{"compound": "21R-SiC", "system": "+3.6% equibiaxial strain in (0001), other strain components zero", "method": "PBE", "mean electron mass [electron masses]": 0.41, "expt.": "unstrained SiC (6H, P63mc): electron mass 0.61 m_e"}
{"compound": "InB4Sb5", "space_group": "No. 160", "method": "rev-vdW-DF2", "volume [Å³ per atom]": 21.4}
{"compound": "B2NP", "space_group": "Cm", "method": "PBE+D3", "lowest optical phonon at the zone centre (negative if imaginary) [cm⁻¹]": 279.7}
{"compound": "Ti2N2O", "space_group": "Cmc21", "system": "+1.5% biaxial strain in the (010) plane", "method": "PBEsol", "remark": "doubtful", "hole mass (harmonic mean over directions) [m_e]": 1.759}